DFT results

orthorhombic strontium zinc oxide (space group Pnma) | r2SCAN | Eb (hydrogenic donor) 36.3 meV | orbit radius of a donor electron in the hydrogenic model 15.1 angstrom | total (electronic + ionic) dielectric constant ε0 for screening of a point charge 13.0